DFT results

Q: What does PBE give for the (11-20) surface of PtCoSi4 (space group R-3m) (3.9 Å film) (remark: doubtful: it includes the strain energy of another functional's geometry)?
A: The surface energy is 1.34 J/m2.

Q: What does PBEsol give for the (112̄0) surface of rhombohedral Si₂CGe (space group R3m, No. 160) (t_film = 5.0 Å)?
A: The surface energy is 0.81 J/m2.

Q: What does PBEsol give for the (010) surface of orthorhombic IrWO₄ (space group Cmmm, No. 65) (t_film = 13.4 Å)?
A: The surface energy is 1.02 J/m2.

Q: What does PBE give for the (110) surface of orthorhombic NbTiSi₄ (space group F222, No. 22) (t_film = 4.1 Å) (remark: doubtful: it includes the strain energy of another functional's geometry)?
A: The surface energy is 1.98 J/m2.